lithium arsenate (space group I$\bar{4}$2m, tetragonal)
functional: PET-OMat-S (machine-learned potential)
Hill shear modulus: 42.82 GPa
VRH-averaged elastic modulus E: 105.7 GPa
elastic modulus C$_{11}$: 102.4 GPa
elastic modulus C$_{12}$: 45.26 GPa
elastic modulus C$_{13}$: 49.72 GPa
elastic modulus C$_{33}$: 103.8 GPa

GaAl$_3$N$_3$Sb (space group Amm2, orthorhombic)
functional: PET-OMat-S (machine-learned potential)
Hill shear modulus: 60.48 GPa
VRH-averaged elastic modulus E: 151.3 GPa
Hill-averaged Poisson ratio: 0.251
polycrystalline longitudinal sound velocity: 6.337 km/s
S-wave velocity of the polycrystalline material: 3.656 km/s
Debye temperature Θ$_D$ from the average sound velocity: 496.4 K

Zn7S4Te3 (space group R3m)
functional: PBEsol
Hill shear modulus: 28.45 GPa
VRH-averaged elastic modulus E: 74.05 GPa
elastic modulus C$_{11}$: 105.7 GPa
elastic modulus C$_{12}$: 41.11 GPa
elastic modulus C$_{13}$: 36.87 GPa

SrCa$_2$O$_3$ (space group P$\bar{3}$m1, trigonal)
functional: rigid-ion Morse (force field)
Hill shear modulus: 56.26 GPa
VRH-averaged elastic modulus E: 142.8 GPa
elastic modulus C$_{11}$: 172.4 GPa
elastic modulus C$_{12}$: 58.20 GPa
elastic modulus C$_{13}$: 76.86 GPa
elastic modulus C$_{33}$: 157.7 GPa

Ni$_6$In$_2$N (space group Fm$\bar{3}$m, cubic)
functional: PET-OMAD-S (machine-learned potential)
Hill shear modulus: 46.53 GPa
VRH-averaged elastic modulus E: 127.4 GPa
elastic modulus C$_{11}$: 194.9 GPa
elastic modulus C$_{12}$: 146.2 GPa
elastic modulus C$_{44}$: 71.65 GPa
Hill-averaged Poisson ratio: 0.369

BaPd$_2$P$_2$ (space group I4/mmm, tetragonal)
functional: MACE-MPA-0 (machine-learned potential)
Hill shear modulus: 25.58 GPa
VRH-averaged elastic modulus E: 67.53 GPa
elastic modulus C$_{11}$: 115.7 GPa
elastic modulus C$_{12}$: 28.43 GPa
elastic modulus C$_{13}$: 48.75 GPa
elastic modulus C$_{33}$: 81.59 GPa

KRbTe (space group F-43m)
functional: PET-OMAD-S (machine-learned potential)
Hill shear modulus: 6.17 GPa
VRH-averaged elastic modulus E: 15.80 GPa
elastic modulus C$_{11}$: 21.22 GPa
elastic modulus C$_{12}$: 7.35 GPa
elastic modulus C$_{44}$: 5.71 GPa
Hill-averaged Poisson ratio: 0.280

Na$_2$SnZrSe$_4$ (space group P2/m, monoclinic)
functional: PBEsol
Hill shear modulus: 25.02 GPa
VRH-averaged elastic modulus E: 61.91 GPa
Hill-averaged Poisson ratio: 0.237
polycrystalline longitudinal sound velocity: 3.853 km/s
S-wave velocity of the polycrystalline material: 2.262 km/s
Debye temperature Θ$_D$ from the average sound velocity: 257.8 K